DFT results

ScRbFr2Br6 in No. 225 by r2SCAN+rVV10 -> calculated band gap 3.76 eV
Pt2Y4O in No. 11 by r2SCAN -> unscreened plasma energy of free electrons 2.22 eV, least unscreened plasma energy over polarisations 1.69 eV, lowest plasmon 11.19 eV, plasmonic quality −ε1/ε2 at 633 nm 0.41, sunlight absorbed by an opaque piece 46 %, daylight through a 10 nm film 46 %
NpNaCsF6 in No. 163 by r2SCAN -> calculated band gap 2.06 eV
TiCs2F5 in No. 47 by r2SCAN+U -> formation energy -3.42 eV/atom
AgFeS2O8 in No. 12 by r2SCAN+U -> electron density of states mass 25 m_e, effective density of conduction states at 300 K 3.2e+21 per cm³, distance to the next conduction band of its spin 0.05 eV, hole mass 7.4 m_e, hole density of states mass 11 m_e, effective density of valence states at 300 K 9.6e+20 per cm³
CaMgAl in Amm2 by r2SCAN -> interband ε2 (3 eV) 8.4, interband ε2 (5 eV) 3.5
C13H17N5OS2Zn in P-1 by r2SCAN+rVV10 -> nearest neighbours (O–H) 0.97 Å, nearest neighbours (N–H) 1.02 Å, nearest neighbours (C–H) 1.08 Å, nearest neighbours (C–N) 1.17 Å, nearest neighbours (C–S) 1.61 Å, nearest neighbours (Zn–N) 1.96 Å
Sn6In5Sr4 in No. 36 by r2SCAN -> volume 31.5 Å³/atom
PtNi6Fe2 in No. 12 by r2SCAN -> magnetisation 1.22 T, spin polarisation at Fermi level -66 %
C8H18N4O6 in P21/c by r2SCAN+rVV10 -> mean Bader basin volume (C) 6.5 Å³, mean Bader basin volume (H) 5.0 Å³, mean Bader basin volume (O) 15.7 Å³, mean Bader basin volume (N) 13.0 Å³
RbLiTcBr6 in P-31c by r2SCAN+rVV10 -> volume 32.9 Å³/atom
Rb2TiMoN4 in I-4 by r2SCAN -> field gradient Vzz (Ti) 1.04 ×10²¹ V/m², field gradient's asymmetry (Ti) 0.00, quadrupole coupling size (Ti) 6.24 MHz, highest NQR line (Ti) 1.34 MHz, field gradient Vzz (Mo) 1.26 ×10²¹ V/m², field gradient's asymmetry (Mo) 0.00